Calculated properties

| compound | symmetry | system | functional | remark | activation energy for Pd-vacancy-mediated diffusion at equilibrium under Pd-rich conditions, referenced to the most stable site [eV] | equilibrium activation energy Q for diffusion via Pd vacancies in the Si-rich limit, measured from its lowest-energy site [eV] |
|---|---|---|---|---|---|---|
| palladium silicide Pd2Si | P-62m | solute Cu atoms, element-rich limits at μi = μi(pure element) or where a vacancy formation energy reaches zero, other compounds neglected | PBEsol on r2SCAN geometries | the same calculation in r2SCAN missed its lab check | 3.81 | 1.52 |